Calculated properties

Task: estimate the MVS result for Fe5Si3 (P63/mcm, #193).
Answer: density of states within about 0.4 eV of the Fermi energy 0.751 states/eV per atom, spin polarisation near the Fermi level -64.07 % and maximum site-projected spin moment 2.520 μB
Experiment gives it an ordered moment of 1.55 μB (Mn5Si3 type, for Fe, other of two inequivalent Fe sites).

Q: What does PBEsol give for Mo3W2Ta3 (R-3m, #166)?
A: The density of states within about 0.4 eV of the Fermi energy is 0.543 states/eV per atom.

Q: What does r²SCAN+rVV10 give for Ta substituting for Ti in ScTi2Fe3 (P4/mmm) (1 in 8)?
A: The density of states within about 0.4 eV of the Fermi energy is 0.490 states/eV per atom.

Q: What does r²SCAN+SOC give for neutral Zr on the vanadium site (next to 8 Si, 2 Ti and 2 V) in ordered Zr0.5Ti1.5VSi3 (Pm, #6) (24-atom cell)?
A: The density of states within about 0.4 eV of the Fermi energy is 0.580 states/eV per atom.

Q: What does PBEsol give for ordered InTe0.4Se0.4S0.2 (R3m, #160)?
A: The density of states within about 0.4 eV of the Fermi energy is 0.429 states/eV per atom.

Task: estimate the r²SCAN result for a Sc dopant on a Ti site in MoTiGe4 (C2/m, #12) (1 in 6).
Answer: density of states within about 0.4 eV of the Fermi energy 0.374 states/eV per atom

Task: estimate the HSE06 result for TaGe2 (P6222).
Answer: density of states within about 0.4 eV of the Fermi energy 0.267 states/eV per atom

Task: estimate the optB88-vdW result for a Ge dopant on a C site (next to 4 Si) in TiTa2Si2C5 (P3m1, #156) (1 in 15).
Answer: density of states within about 0.4 eV of the Fermi energy 0.314 states/eV per atom

Q: What does HSE06 give for a neutral Ru vacancy in RuRh2Ga3 (P-3m1) (36-atom cell)?
A: The density of states within about 0.4 eV of the Fermi energy is 0.186 states/eV per atom.

Task: estimate the HSEsol result for a neutral Ge vacancy (next to 1 Ge and 3 Si) in SnGeSi4 (P3m1, #156) (36-atom cell).
Answer: density of states within about 0.4 eV of the Fermi energy 0.142 states/eV per atom

Q: What does LDA give for an Au dopant on an Al site in AlB2 (P6/mmm, #191) (6.25% Au)?
A: The density of states within about 0.4 eV of the Fermi energy is 0.142 states/eV per atom.

Task: estimate the mBEEF result for Pd substituting for Ag (next to 4 Ag and 8 Al) in Ag3Al5 (P-4m2) (1 in 12).
Answer: density of states within about 0.4 eV of the Fermi energy 0.354 states/eV per atom